First-principles data

Crystal & Symmetry & Method & ΔH$_{f}$ [eV/atom] \\
\hline
TaAg$_{5}$ & No. 189 & DFT (r2SCAN) & 0.3 \\
Co$_{2}$WSi$_{3}$ & No. 115 & DFT-PBEsol & -0.4 \\